Relaxed structures from a DFT study of these cases:
- C on Si's site with added H near the interface of nitrided SiO2 on 4H-SiC(11-20)
- C on Si's site near the interface of nitrided SiO2 on 4H-SiC(11-20)

They can include metastable forms and reference structures, such as a clean host or a free molecule. Learned potentials proposed many of the starting structures, and made any amorphous part.

A periodic cell (C69H5N12O60Si106, charge +1), relaxed in r2SCAN:
252
Lattice="10.6618 0 0 0 10.0772 0 0.2082 1.0451 27.3764" pbc="T T T"
Si 2.634 0.175 0.595
C 2.724 2.135 0.561
Si 0.949 2.886 0.632
Si 8.016 0.405 0.725
Si 9.95 5.391 0.677
Si 6.198 7.821 0.711
C 6.303 9.694 0.704
Si 6.268 2.858 0.779
Si 4.588 5.291 0.774
Si 0.933 7.847 0.77
N 7.853 2.155 0.911
N 0.875 4.648 0.854
N 6.212 4.611 0.9
N 4.624 7.042 0.91
N 10.008 7.141 0.905
N 1.004 9.61 0.854
C 0.042 2.133 2.134
C 8.934 4.673 2.125
C 3.618 9.664 2.13
Si 0.074 0.244 2.169
Si 5.375 0.268 2.198
C 5.348 2.151 2.247
Si 3.582 2.749 2.198
Si 8.912 2.783 2.173
C 3.582 4.646 2.22
Si 1.819 5.278 2.2
Si 7.165 5.29 2.196
C 1.873 7.159 2.223
C 7.203 7.177 2.16
Si 3.644 7.758 2.206
Si 8.978 7.804 2.182
C 8.961 9.705 2.161
Si 2.719 0.223 3.707
Si 8.069 0.253 3.732
C 2.694 2.123 3.729
Si 0.919 2.757 3.719
Si 9.821 5.288 3.723
Si 6.297 7.804 3.736
C 0.938 9.692 3.743
C 6.286 9.695 3.733
C 8.064 2.156 3.753
Si 6.272 2.772 3.76
C 0.934 4.649 3.75
C 6.284 4.666 3.763
Si 4.494 5.279 3.758
C 4.516 7.18 3.769
C 9.828 7.189 3.756
Si 0.956 7.799 3.753
Si 0.06 0.245 5.28
Si 5.394 0.244 5.27
C 0.05 2.138 5.279
C 5.382 2.139 5.293
Si 3.6 2.755 5.271
Si 8.939 2.766 5.285
C 3.604 4.645 5.293
C 8.939 4.656 5.277
Si 1.826 5.277 5.281
Si 7.164 5.288 5.289
C 1.84 7.175 5.293
C 7.173 7.182 5.293
Si 3.619 7.802 5.286
Si 8.948 7.806 5.287
C 3.614 9.69 5.268
C 8.944 9.694 5.282
C 2.716 2.137 6.824
C 8.049 2.142 6.832
Si 0.94 2.761 6.814
Si 6.272 2.766 6.819
C 0.941 4.649 6.827
C 6.275 4.657 6.834
Si 4.496 5.28 6.821
Si 9.831 5.285 6.812
C 4.502 7.177 6.831
C 9.832 7.179 6.832
Si 0.947 7.802 6.818
Si 6.279 7.805 6.826
C 0.946 9.69 6.831
C 6.278 9.691 6.82
Si 2.721 10.322 6.809
Si 8.056 10.325 6.815
Si 3.606 7.805 8.349
Si 5.387 10.322 8.345
C 5.382 2.141 8.359
C 10.715 2.137 8.364
Si 3.603 2.759 8.362
Si 8.938 2.761 8.363
C 3.606 4.648 8.364
C 8.941 4.651 8.361
Si 1.828 5.28 8.355
Si 7.171 5.289 8.356
C 1.832 7.176 8.358
C 7.175 7.182 8.39
Si 8.949 7.807 8.362
C 3.609 9.693 8.362
C 8.945 9.692 8.363
Si 10.722 10.321 8.368
C 2.712 2.135 9.919
C 8.044 2.14 9.915
Si 0.933 2.755 9.902
Si 6.266 2.766 9.883
C 0.941 4.648 9.903
C 6.276 4.662 9.895
Si 4.495 5.281 9.885
Si 9.828 5.278 9.891
C 4.51 7.175 9.881
C 9.825 7.173 9.913
Si 0.965 7.799 9.896
Si 6.258 7.812 9.905
C 0.948 9.685 9.928
C 6.278 9.693 9.894
Si 2.723 10.313 9.908
Si 8.058 10.321 9.894
C 10.711 2.131 11.449
C 5.368 2.175 11.409
C 3.619 4.666 11.434
C 8.934 4.651 11.445
Si 7.152 5.207 11.439
Si 1.836 5.273 11.429
C 1.892 7.18 11.415
Si 3.696 7.797 11.427
C 8.937 9.687 11.443
Si 5.381 10.377 11.39
Si 8.93 2.748 11.458
Si 3.585 2.771 11.456
C 7.098 7.194 11.545
Si 8.978 7.8 11.457
C 3.624 9.691 11.463
Si 10.727 10.307 11.478
C 6.394 7.24 12.844
C 6.281 9.951 12.948
C 8.038 2.148 13.033
Si 0.899 2.715 13.022
Si 6.25 2.737 12.973
C 0.944 4.628 12.986
C 6.267 4.588 12.999
Si 4.505 5.234 12.987
Si 9.858 5.276 12.961
C 4.843 7.133 12.965
C 9.932 7.164 12.965
Si 1.06 7.806 12.969
Si 2.727 10.336 13.019
Si 8.083 10.345 12.994
C 2.68 2.147 13.053
H 6.141 8.893 13.137
C 0.964 9.68 13.09
N 7.201 7.056 13.998
N 2.19 7.116 14.153
N 10.574 1.992 14.332
N 5.232 2.214 14.305
N 3.504 4.644 14.316
Si 8.87 7.82 14.334
N 8.98 9.569 14.318
Si 7.206 5.294 14.446
Si 1.905 5.411 14.402
Si 3.779 7.809 14.45
Si 5.359 10.555 14.421
Si 8.995 2.76 14.539
Si 3.639 2.897 14.493
C 8.985 4.664 14.534
C 3.715 9.678 14.465
Si 10.591 10.311 14.575
H 3.182 9.936 15.393
O 6.367 10.115 15.589
O 0.875 5.327 15.689
O 9.392 7.107 15.712
H 8.399 2.272 15.801
O 6.461 4.962 15.822
Si 9.914 5.539 15.908
O 4.309 7.315 15.891
O 3.127 2.54 16.008
O 0.416 9.861 16.083
O 4.159 4.687 17.131
Si 6.419 10.023 17.179
Si 5.741 5.051 17.259
Si 3.331 3.331 17.435
O 9.519 5.079 17.398
Si 4.675 7.599 17.446
O 5.162 9.123 17.636
O 7.801 9.35 17.594
Si 0.534 9.97 17.725
O 6.412 1.425 17.767
O 5.861 6.559 17.811
O 0.399 1.451 18.09
O 1.89 3.594 18.082
O 6.416 3.991 18.255
O 1.965 9.441 18.258
O 3.417 7.338 18.416
O 4.22 2.507 18.517
O 10.092 9.146 18.59
Si 5.83 2.561 18.73
Si 0.928 2.664 19.005
Si 9.853 5.025 18.986
Si 8.536 9.283 19.03
O 0.422 6.035 19.305
Si 2.748 8.498 19.329
O 10.289 3.529 19.41
O 7.883 8.022 19.795
O 8.599 5.492 19.902
O 8.268 10.592 19.953
O 3.96 9.276 20.054
O 6.304 2.322 20.234
O 1.787 2.157 20.269
O 1.785 7.892 20.478
Si 0.654 6.777 20.734
Si 8.423 6.863 20.775
Si 7.206 1.198 20.981
O 9.897 7.399 21.221
Si 4.558 9.766 21.472
O 6.144 10.136 21.456
Si 2.341 1.827 21.74
O 3.736 1.031 21.799
O 1.031 5.7 21.886
O 7.459 6.626 22.037
O 8.052 1.956 22.134
O 1.174 0.962 22.467
O 4.296 8.585 22.542
O 2.649 3.157 22.617
O 9.684 4.107 22.639
O 7.004 4.217 22.941
Si 8.327 3.276 23.045
Si 0.182 5.148 23.159
Si 6.836 5.794 23.298
O 5.301 6.306 23.559
Si 4.939 7.882 23.846
O 10.178 6.361 23.966
O 6.392 8.534 24.059
Si 1.023 10.839 24.066
Si 2.32 3.387 24.186
O 1.211 4.543 24.238
O 10.135 10.718 24.437
O 1.911 9.584 24.523
O 8.589 2.792 24.576
O 7.689 5.983 24.672
O 1.652 2.056 24.813
O 8.889 8.26 25.045
O 7.562 10.526 25.022
O 3.606 3.743 25.083
Si 9.099 6.66 25.111
O 4.01 8.221 25.142
Si 8.898 1.334 25.195
Si 7.434 8.936 25.198
Si 2.851 9.172 25.769
Si 4.046 3.996 26.612
O 9.54 6.127 26.578
O 6.914 8.399 26.628
O 3.393 10.492 26.616
O 9.176 1.319 26.784
O 5.598 3.477 26.83
H 0.409 3.619 26.778
O 4.113 5.624 26.844
O 1.888 8.37 26.798
H 5.972 11.085 27.189

A periodic cell (C69H5N12O60Si106, charge +1), relaxed in r2SCAN:
252
Lattice="10.6618 0 0 0 10.0772 0 0.2082 1.0451 27.3764" pbc="T T T"
Si 2.624 0.182 0.59
C 2.715 2.144 0.558
Si 0.939 2.897 0.629
Si 8.005 0.418 0.719
Si 9.938 5.4 0.677
Si 6.188 7.831 0.709
C 6.292 9.705 0.699
Si 6.259 2.871 0.78
Si 4.577 5.302 0.773
Si 0.922 7.856 0.769
N 0.993 9.619 0.849
N 7.843 2.167 0.911
N 6.201 4.623 0.902
N 0.864 4.658 0.854
N 4.613 7.054 0.907
N 9.996 7.15 0.903
C 0.031 2.145 2.131
C 8.922 4.685 2.127
C 3.606 9.676 2.127
Si 0.063 0.256 2.164
Si 5.364 0.281 2.194
C 5.337 2.164 2.247
Si 3.571 2.761 2.196
Si 8.901 2.795 2.173
C 3.57 4.659 2.219
Si 1.807 5.29 2.2
Si 7.153 5.303 2.198
C 1.861 7.171 2.224
C 7.191 7.19 2.161
Si 3.633 7.771 2.203
Si 8.966 7.816 2.18
C 8.95 9.718 2.156
Si 2.706 0.238 3.703
Si 8.056 0.267 3.729
C 2.682 2.137 3.726
Si 0.906 2.771 3.717
Si 9.808 5.301 3.725
Si 6.283 7.818 3.734
C 0.925 9.705 3.74
C 6.273 9.71 3.729
C 8.052 2.17 3.753
Si 6.26 2.786 3.761
C 0.921 4.663 3.75
C 6.272 4.68 3.766
Si 4.481 5.293 3.757
C 4.503 7.194 3.767
C 9.815 7.203 3.757
Si 0.942 7.813 3.752
Si 0.046 0.26 5.276
Si 5.38 0.26 5.264
C 5.369 2.156 5.293
C 10.699 2.153 5.277
Si 3.587 2.772 5.269
Si 8.926 2.781 5.287
C 3.59 4.661 5.291
C 8.925 4.671 5.28
Si 1.812 5.293 5.282
Si 7.151 5.303 5.293
C 1.824 7.191 5.293
C 7.158 7.198 5.292
Si 3.603 7.818 5.282
Si 8.933 7.821 5.289
C 3.6 9.707 5.263
C 8.931 9.709 5.281
Si 2.705 0.263 6.803
Si 8.041 0.264 6.814
C 2.703 2.155 6.821
C 8.036 2.159 6.835
Si 0.926 2.778 6.813
Si 6.259 2.785 6.822
C 0.926 4.666 6.827
C 6.262 4.675 6.841
Si 4.481 5.298 6.82
Si 9.815 5.299 6.819
C 4.484 7.195 6.828
C 9.815 7.194 6.837
Si 0.928 7.818 6.818
Si 6.259 7.823 6.82
C 0.931 9.707 6.827
C 6.263 9.709 6.814
Si 3.583 7.825 8.343
Si 5.37 10.352 8.331
C 5.369 2.168 8.363
C 10.703 2.154 8.363
Si 3.59 2.785 8.358
Si 8.928 2.778 8.368
C 3.591 4.672 8.361
C 8.927 4.666 8.371
Si 1.811 5.298 8.357
Si 7.155 5.298 8.373
C 1.806 7.194 8.361
C 7.157 7.193 8.384
Si 8.931 7.819 8.368
C 3.593 9.714 8.354
C 8.929 9.706 8.364
Si 10.705 10.339 8.365
C 2.702 2.164 9.915
C 8.035 2.154 9.918
Si 0.918 2.776 9.904
Si 6.264 2.787 9.895
C 0.927 4.665 9.905
C 6.267 4.688 9.927
Si 4.488 5.302 9.882
Si 9.804 5.289 9.914
C 4.487 7.202 9.879
C 9.783 7.187 9.933
Si 0.923 7.815 9.896
Si 6.237 7.845 9.873
C 0.928 9.704 9.923
C 6.264 9.715 9.867
Si 2.698 10.348 9.889
Si 8.049 10.339 9.897
C 5.387 2.155 11.434
C 3.638 4.688 11.435
Si 1.84 5.278 11.426
C 1.847 7.187 11.411
Si 3.61 7.844 11.386
C 3.591 9.723 11.436
C 8.938 9.703 11.445
Si 5.365 10.339 11.366
C 10.694 2.148 11.45
Si 8.9 2.748 11.477
Si 3.591 2.786 11.456
C 8.901 4.67 11.471
Si 7.113 5.318 11.496
Si 8.923 7.833 11.484
Si 10.713 10.325 11.478
C 7.022 7.295 11.599
C 6.079 7.972 12.585
C 4.752 7.298 12.927
C 6.254 9.476 12.882
C 2.674 2.16 13.034
Si 0.896 2.731 13.014
Si 6.265 2.752 12.995
C 0.954 4.634 12.976
Si 4.557 5.32 12.971
Si 9.858 5.275 12.975
C 9.88 7.164 12.985
Si 1.014 7.791 12.973
Si 8.067 10.219 13.015
Si 2.696 10.354 12.996
C 8.004 2.07 13.061
C 6.304 4.652 13.063
C 0.952 9.677 13.076
N 5.239 2.074 14.238
N 2.13 7.087 14.168
N 10.591 1.993 14.325
N 3.568 4.643 14.283
Si 5.335 10.384 14.337
Si 1.953 5.361 14.391
Si 3.676 7.851 14.426
N 9.028 9.552 14.369
Si 3.677 2.871 14.456
Si 9.036 7.793 14.527
C 3.634 9.692 14.471
Si 9.009 2.731 14.556
C 9.052 4.636 14.569
Si 7.292 5.307 14.556
N 7.464 7.05 14.6
Si 10.617 10.325 14.574
H 6.752 7.539 15.128
H 3.135 10.029 15.389
O 6.376 10.013 15.511
O 1.021 5.115 15.72
H 8.437 2.238 15.826
O 6.451 4.797 15.837
O 9.893 7.106 15.759
O 4.33 7.328 15.819
Si 10.086 5.471 15.934
O 3.152 2.543 15.97
O 0.473 9.888 16.076
O 4.142 4.681 17.149
Si 6.426 10.014 17.114
Si 5.733 5.01 17.258
Si 3.324 3.31 17.412
O 9.593 5.019 17.401
Si 4.677 7.59 17.39
O 5.171 9.115 17.586
O 7.803 9.342 17.554
O 6.412 1.435 17.659
O 5.872 6.549 17.724
Si 0.55 9.955 17.719
O 0.379 1.423 18.122
O 1.888 3.548 18.074
O 6.383 3.984 18.307
O 1.983 9.443 18.265
O 3.427 7.334 18.368
O 4.213 2.455 18.471
O 10.097 9.107 18.546
Si 5.82 2.518 18.69
Si 0.942 2.631 19.021
Si 9.892 4.994 18.995
Si 8.544 9.252 18.99
O 0.455 6.012 19.307
Si 2.774 8.483 19.313
O 10.32 3.507 19.456
O 7.892 7.986 19.748
O 8.625 5.471 19.89
O 8.277 10.551 19.927
O 4.001 9.237 20.04
O 6.283 2.225 20.184
O 1.821 2.125 20.269
O 1.814 7.876 20.465
Si 0.674 6.77 20.728
Si 8.439 6.847 20.751
Si 7.215 1.151 20.958
O 9.909 7.396 21.196
Si 4.58 9.73 21.467
O 6.17 10.088 21.468
Si 2.366 1.799 21.743
O 3.756 0.995 21.792
O 1.042 5.702 21.89
O 7.471 6.62 22.015
O 8.056 1.949 22.09
O 1.189 0.946 22.47
O 4.296 8.557 22.54
O 2.678 3.129 22.618
O 9.687 4.104 22.619
O 7.008 4.209 22.909
Si 8.33 3.265 23.011
Si 0.184 5.138 23.151
Si 6.845 5.784 23.276
O 5.309 6.29 23.549
Si 4.939 7.863 23.848
O 10.186 6.348 23.968
O 6.389 8.519 24.063
Si 1.03 10.827 24.068
Si 2.329 3.372 24.181
O 1.21 4.517 24.222
O 10.142 10.713 24.439
O 8.586 2.778 24.542
O 1.913 9.568 24.523
O 7.697 5.967 24.652
O 1.665 2.041 24.815
O 8.886 8.248 25.038
O 7.564 10.516 25.008
O 3.606 3.747 25.082
Si 9.099 6.649 25.104
O 4.009 8.207 25.144
Si 8.896 1.331 25.183
Si 7.434 8.928 25.196
Si 2.852 9.163 25.773
Si 4.039 4.005 26.612
O 9.53 6.126 26.578
O 6.915 8.405 26.631
O 3.388 10.488 26.616
O 9.161 1.335 26.774
O 5.591 3.488 26.831
H 0.401 3.63 26.774
O 4.104 5.633 26.843
O 1.883 8.37 26.803
H 5.96 11.094 27.183

A periodic cell (C69H5N12O60Si106, charge +2, net moment 1 μB), relaxed in r2SCAN:
252
Lattice="10.6618 0 0 0 10.0772 0 0.2082 1.0451 27.3764" pbc="T T T"
Si 2.63 0.183 0.575
C 2.717 2.146 0.553
Si 0.939 2.895 0.619
Si 8.012 0.421 0.709
Si 9.938 5.405 0.664
Si 6.195 7.835 0.699
C 6.296 9.71 0.697
Si 6.26 2.875 0.771
Si 4.578 5.308 0.762
Si 0.929 7.856 0.758
N 7.842 2.171 0.912
N 6.2 4.626 0.903
N 0.862 4.657 0.857
N 4.62 7.058 0.908
N 10.003 7.153 0.903
N 1.002 9.619 0.853
C 0.033 2.146 2.131
C 8.928 4.688 2.126
C 3.609 9.678 2.126
Si 0.069 0.257 2.162
Si 5.37 0.284 2.189
C 5.34 2.167 2.246
Si 3.568 2.763 2.185
Si 8.9 2.798 2.168
C 3.575 4.66 2.218
Si 1.807 5.294 2.194
Si 7.155 5.309 2.192
C 1.865 7.172 2.223
C 7.196 7.193 2.16
Si 3.639 7.774 2.197
Si 8.973 7.821 2.175
C 8.953 9.721 2.156
Si 2.714 0.238 3.702
Si 8.065 0.269 3.728
C 2.688 2.137 3.725
Si 0.904 2.771 3.713
Si 9.808 5.306 3.72
Si 6.292 7.821 3.732
C 0.93 9.705 3.743
C 6.277 9.711 3.728
C 8.057 2.171 3.754
Si 6.257 2.789 3.759
C 0.927 4.662 3.752
C 6.279 4.682 3.766
Si 4.48 5.296 3.754
C 4.508 7.194 3.767
C 9.82 7.203 3.757
Si 0.951 7.814 3.752
Si 0.055 0.26 5.282
Si 5.389 0.261 5.27
C 0.045 2.152 5.278
C 5.376 2.156 5.295
Si 3.587 2.773 5.27
Si 8.927 2.784 5.289
C 3.6 4.661 5.292
C 8.936 4.671 5.282
Si 1.814 5.294 5.284
Si 7.153 5.307 5.295
C 1.831 7.189 5.294
C 7.165 7.198 5.292
Si 3.612 7.819 5.286
Si 8.943 7.822 5.292
C 3.605 9.707 5.264
C 8.936 9.709 5.282
Si 2.715 0.262 6.812
Si 8.051 0.264 6.824
C 2.712 2.154 6.823
C 8.045 2.158 6.838
Si 0.93 2.779 6.819
Si 6.263 2.787 6.827
C 0.936 4.665 6.83
C 6.273 4.675 6.843
Si 4.486 5.299 6.826
Si 9.82 5.301 6.825
C 4.492 7.194 6.83
C 9.822 7.194 6.839
Si 0.938 7.818 6.826
Si 6.27 7.823 6.829
C 0.938 9.705 6.831
C 6.27 9.709 6.816
Si 5.38 10.351 8.343
C 5.379 2.166 8.366
C 10.713 2.152 8.367
Si 3.597 2.785 8.366
Si 8.935 2.778 8.376
C 3.602 4.671 8.364
C 8.938 4.665 8.374
Si 1.819 5.298 8.366
Si 7.163 5.299 8.382
C 1.815 7.193 8.365
C 7.165 7.193 8.387
Si 3.593 7.824 8.354
Si 8.941 7.819 8.379
C 3.602 9.713 8.358
C 8.938 9.705 8.368
Si 10.715 10.337 8.377
C 2.713 2.163 9.919
C 8.046 2.152 9.922
Si 0.928 2.776 9.914
Si 6.274 2.787 9.904
C 0.938 4.664 9.909
C 6.278 4.687 9.93
Si 4.498 5.302 9.892
Si 9.814 5.289 9.924
C 4.497 7.201 9.884
C 9.794 7.185 9.937
Si 0.933 7.814 9.907
Si 6.249 7.843 9.886
C 0.938 9.703 9.928
C 6.274 9.714 9.872
Si 2.709 10.346 9.902
Si 8.058 10.338 9.909
C 5.398 2.153 11.437
C 3.649 4.687 11.44
Si 1.851 5.277 11.437
C 1.858 7.186 11.416
Si 3.622 7.842 11.399
C 3.601 9.722 11.441
C 8.948 9.701 11.45
Si 5.375 10.337 11.379
C 10.705 2.147 11.454
Si 8.911 2.748 11.486
Si 3.602 2.785 11.466
C 8.912 4.669 11.475
Si 7.125 5.318 11.505
Si 8.932 7.832 11.495
Si 10.723 10.323 11.49
C 7.033 7.294 11.601
C 6.09 7.971 12.597
C 4.761 7.297 12.933
C 6.264 9.475 12.888
C 2.685 2.16 13.038
Si 0.908 2.731 13.024
Si 6.276 2.752 13.003
C 0.964 4.634 12.981
Si 4.568 5.32 12.981
Si 9.868 5.275 12.985
C 9.889 7.163 12.99
Si 1.024 7.79 12.983
Si 8.076 10.219 13.026
Si 2.707 10.354 13.008
C 8.016 2.07 13.064
C 6.315 4.651 13.066
C 0.962 9.677 13.08
N 5.249 2.074 14.239
N 2.14 7.087 14.172
N 10.601 1.992 14.327
N 3.578 4.643 14.286
Si 5.345 10.384 14.349
Si 1.963 5.361 14.401
Si 3.686 7.851 14.438
N 9.039 9.552 14.371
Si 3.688 2.872 14.466
Si 9.043 7.793 14.535
C 3.644 9.692 14.479
Si 9.02 2.731 14.565
C 9.061 4.635 14.574
Si 7.301 5.307 14.564
N 7.466 7.054 14.594
Si 10.628 10.325 14.584
H 6.766 7.533 15.15
H 3.146 10.029 15.398
O 6.392 10.014 15.514
O 1.028 5.116 15.725
H 8.445 2.232 15.83
O 6.461 4.796 15.84
O 9.897 7.105 15.764
O 4.343 7.322 15.822
Si 10.094 5.471 15.945
O 3.162 2.541 15.975
O 0.486 9.881 16.078
O 4.153 4.678 17.149
Si 6.437 10.013 17.122
Si 5.742 5.008 17.266
Si 3.334 3.309 17.421
O 9.596 5.015 17.405
Si 4.687 7.587 17.397
O 5.18 9.114 17.583
O 7.815 9.34 17.555
O 6.42 1.435 17.661
O 5.884 6.547 17.727
Si 0.56 9.952 17.725
O 0.384 1.423 18.113
O 1.894 3.547 18.074
O 6.395 3.981 18.311
O 1.994 9.444 18.267
O 3.433 7.331 18.368
O 4.223 2.454 18.478
O 10.108 9.102 18.549
Si 5.83 2.516 18.696
Si 0.946 2.628 19.017
Si 9.896 4.989 19.002
Si 8.555 9.248 18.994
O 0.459 6.008 19.309
Si 2.782 8.48 19.315
O 10.325 3.501 19.458
O 7.901 7.981 19.749
O 8.629 5.465 19.895
O 8.287 10.546 19.93
O 4.012 9.231 20.04
O 6.294 2.221 20.19
O 1.826 2.114 20.262
O 1.82 7.874 20.465
Si 0.681 6.768 20.728
Si 8.446 6.844 20.753
Si 7.225 1.145 20.961
O 9.916 7.39 21.202
Si 4.589 9.728 21.465
O 6.178 10.083 21.474
Si 2.372 1.793 21.734
O 3.762 0.991 21.793
O 1.053 5.699 21.891
O 7.477 6.619 22.018
O 8.064 1.941 22.098
O 1.194 0.943 22.466
O 4.299 8.558 22.543
O 2.679 3.125 22.61
O 9.691 4.103 22.619
O 7.012 4.204 22.912
Si 8.335 3.262 23.008
Si 0.192 5.134 23.146
Si 6.849 5.779 23.271
O 5.315 6.287 23.553
Si 4.946 7.86 23.842
O 10.197 6.344 23.97
O 6.394 8.52 24.065
Si 1.037 10.824 24.061
Si 2.331 3.366 24.169
O 1.211 4.51 24.224
O 10.151 10.707 24.445
O 8.594 2.779 24.544
O 1.915 9.563 24.523
O 7.698 5.965 24.653
O 1.677 2.034 24.816
O 8.895 8.246 25.043
O 7.572 10.516 25.025
O 3.608 3.746 25.075
Si 9.102 6.645 25.092
O 4.021 8.202 25.148
Si 8.906 1.332 25.177
Si 7.443 8.926 25.19
Si 2.861 9.158 25.76
Si 4.04 4.008 26.596
O 9.527 6.125 26.577
O 6.926 8.402 26.632
O 3.395 10.483 26.617
O 9.174 1.343 26.775
O 5.591 3.491 26.829
H 0.396 3.629 26.769
O 4.102 5.635 26.842
O 1.896 8.367 26.804
H 5.971 11.095 27.175
